Compound & Space group & System & Theory & Volume [Å3/atom] \\
\hline
Al$_{4}$AgCo$_{3}$ & P4/mmm & external pressure of 6 GPa & AM05 & 12.0 \\